Calculated properties

According to r2SCAN+rVV10, LiHFeAsO$_5$ [P$\bar{1}$, No. 2] (remark: not the ground state) has a largest local magnetic moment (spin contribution) of 4.137 μ_B.